Computed values

We ran r²SCAN on the (100) surface of KAgF5 (C2/m) (8.5 Å film) and found that its mean distance to the nearest neighbour is 2.053 Å, its distance between the film's outermost nuclei is 6.816 Å and its shortest distance between two atoms is 1.905 Å.